Computed values

[DFT (PBEsol)] Al₂Ga₄PAs₅ (P1), neutral antisite P on the Al sublattice (PAl) (site 1 of 2), 24-atom cell: calculated E_gap (HOMO-LUMO) = 0.000 eV
[DFT (LDA)] InSiTe3 (P-31m), Rh substituting for Te, 16.7% Rh: calculated E_gap (HOMO-LUMO) = 0.000 eV
[DFT (PBEsol)] AlRuCrHf (F4̄3m), Ti atom occupying a Cr lattice site (TiCr), 1 in 8: calculated E_gap (HOMO-LUMO) = 0.000 eV
[PBEsol+D3(BJ)] Ga₃InAs₂Sb₂ (Cm) (remark: doubtful: the k-points may have missed a band edge, or a crossing of bands): calculated E_gap (HOMO-LUMO) = 0.065 eV
[hybrid DFT (HSE06)] Zn₄RbP₃ (R3̄m), Si atom occupying a P lattice site (SiP) (4-fold site), 1 in 12: calculated E_gap (HOMO-LUMO) = 0.000 eV
[hybrid DFT (HSE06)] RuBaSbO₆ (P312), neutral native Ba interstitial (Baᵢ), 27-atom cell: calculated E_gap (HOMO-LUMO) = 1.436 eV, net magnetic moment of the simulation cell (spin only) = 7 μB, largest local spin magnetic moment μ_spin = 2.101 μB
[r2SCAN+rVV10] Nb₇TaAs₃P₅ (C2), Mo atom occupying a Nb lattice site (MoNb) (site 2 of 4), 1 in 14: calculated E_gap (HOMO-LUMO) = 0.000 eV
[DFT (r2SCAN)] Zn₂HgCd₂Se₅ (R3m), Sb atom occupying a Se lattice site (SbSe) (next to 3 Cd and 1 Zn), 1 in 20 (remark: doubtful: the moment doesn't fit the electron count, so bands are partly filled on this k-mesh): calculated E_gap (HOMO-LUMO) = 0.000 eV
[DD-RSH-CAM] KH2PO4 (Fdd2), Si substituting for P, 1 in 4: calculated E_gap (HOMO-LUMO) = 6.289 eV, net magnetic moment of the simulation cell (spin only) = 1 μB, largest local spin magnetic moment μ_spin = 0.460 μB
[hybrid DFT (HSE06)] gamma-InSe (R3m), Au substituting for In (site 2 of 2), 7.14% Au: calculated E_gap (HOMO-LUMO) = 0.742 eV
[DFT (r2SCAN)] Ta₂O₅ (Pmmn), Mn atom occupying a Ta lattice site (MnTa), 25% Mn: calculated E_gap (HOMO-LUMO) = 0.339 eV
[DFT (PBEsol)] Ga3AlNAs3 (Pm): calculated E_gap (HOMO-LUMO) = 0.000 eV
[hybrid DFT (HSE06)] Sn₃PbTe₄ (Cmmm), neutral antisite Te on the Sn sublattice (TeSn) (site 2 of 2), 32-atom cell: calculated E_gap (HOMO-LUMO) = 0.000 eV
[DFT (PBEsol)] Sn₂ZrHfS₈ (C2/m), neutral vacant S site (VS) (next to 2 Sn and 1 Zr), 24-atom cell: calculated E_gap (HOMO-LUMO) = 0.000 eV
[DFT (LDA)] chalcopyrite-type FeAgS₂, neutral vacant S site (VS), 40-atom cell: calculated E_gap (HOMO-LUMO) = 0.197 eV
[hybrid DFT (HSE06)] Cs2YbCl4 (I4/mmm), neutral Cl vacancy (next to 1 Yb), 35-atom cell (remark: 4f levels left out; 4f moments left out): calculated E_gap (HOMO-LUMO) = 0.885 eV, net magnetic moment of the simulation cell (spin only) = 1 μB, largest local spin magnetic moment μ_spin = 0.086 μB
[DSH] CdMgI₄ (R3̄m), In atom occupying a Cd lattice site (InCd), 1 in 4: calculated E_gap (HOMO-LUMO) = 0.000 eV
[vdW-DF-cx] Ga₃Fe (P4₂/mnm), Bi atom occupying a Ga lattice site (BiGa) (3-fold site), 1 in 24: calculated E_gap (HOMO-LUMO) = 0.129 eV
[WC] InAl2P3 (P3m1), Ge substituting for Al (site 4 of 4), 1 in 16 (remark: doubtful: the moment doesn't fit the electron count, so bands are partly filled on this k-mesh): calculated E_gap (HOMO-LUMO) = 0.000 eV
[PBEsol+D3(BJ)] B₆P₅As (Cm), neutral native As interstitial (Asᵢ), 24-atom cell: calculated E_gap (HOMO-LUMO) = 0.000 eV
[BLYP] TiSr₃O₅ (I4/mcm), Rb atom occupying a Sr lattice site (RbSr) (10-fold site), 1 in 12: calculated E_gap (HOMO-LUMO) = 0.000 eV
[hybrid DFT (HSE06)] SnHg₂SiAs₄ (I4̄), Tl atom occupying a Hg lattice site (TlHg) (site 2 of 2), 1 in 8: calculated E_gap (HOMO-LUMO) = 0.000 eV
[hybrid DFT (HSE06)] MoW₂Se₂Te₄ (P3m1), neutral vacant Mo site (VMo), 36-atom cell: calculated E_gap (HOMO-LUMO) = 0.000 eV
[hybrid DFT (HSE06)] In₃Sc₂YTe₆ (C2/m), Cd atom occupying an In lattice site (CdIn) (site 2 of 2), 1 in 9: calculated E_gap (HOMO-LUMO) = 0.000 eV
[HSEsol] škáchaite (CoCaC₂O₆), neutral vacant Co site (VCo), 40-atom cell: calculated E_gap (HOMO-LUMO) = 0.694 eV, net magnetic moment of the simulation cell (spin only) = 11 μB, largest local spin magnetic moment μ_spin = 3.201 μB
[hybrid DFT (HSE06)] scheelite-type BaWO4 (I41/a), Na substituting for W, 1 in 8: calculated E_gap (HOMO-LUMO) = 0.000 eV, net magnetic moment of the simulation cell (spin only) = 5 μB, largest local spin magnetic moment μ_spin = 0.742 μB
[DFT (r2SCAN)] NbCoCuIn (F-43m), Ga substituting for Co, 1 in 8: calculated E_gap (HOMO-LUMO) = 0.000 eV
[rev-vdW-DF2] Al₄In₂N₅As (P3m1), Cd atom occupying an In lattice site (CdIn) (site 1 of 2), 1 in 6: calculated E_gap (HOMO-LUMO) = 0.000 eV
[DFT (PBEsol)] Sn₂Zn₂PSb₃ (C2), Cu atom occupying a Zn lattice site (CuZn), 1 in 8: calculated E_gap (HOMO-LUMO) = 0.000 eV
[DFT (PBEsol)] In₄As₃Sb (Pmm2), neutral vacant In site (VIn) (next to 3 As and 1 Sb), 32-atom cell: calculated E_gap (HOMO-LUMO) = 0.000 eV
[DFT (PBEsol)] NbOBr2, sheet: calculated E_gap (HOMO-LUMO) = 0.823 eV
[hybrid DFT (HSE06)] Li4Ca2MgSi2N6 (C2/m), Bi substituting for Si, 1 in 4: calculated E_gap (HOMO-LUMO) = 1.447 eV, net magnetic moment of the simulation cell (spin only) = 1 μB, largest local spin magnetic moment μ_spin = 0.257 μB